DFT results

| Compound | Space group | Case | Theory | net spin moment [Bohr magnetons per atom] |
|---|---|---|---|---|
| LiCoCl3 | Cmc21 | spins alternating (001) planes | r2SCAN+rVV10 | 0.00 |
| MnCoZn2 | I4/mmm | at 3 GPa | HSE | 1.41 |
| CoLaGe | P4/nmm | AFM stacking of FM (001) layers | HSE | 0.00 |
| Ti3Cu2In3 | P-62m | -0.8% biaxial strain in the (0001) plane | HSE | 0.12 |